S diffusion along the coincidence interface of Cu(111) with C-terminated 3C-SiC(-1-1-1), periodic interface cell with 13:9 surface cells, 13.9° between the lattices, SiC strain -1.4% × -1.4% | RPBE (remark: the same calculation in r2SCAN missed its lab check; an idealized interface; may depend on the cell's width) | migration energy of the S–vacancy pair on Cu sites along [-101]: 1.25 eV | migration energy of the S–vacancy pair on Cu sites along [1-21]: 1.25 eV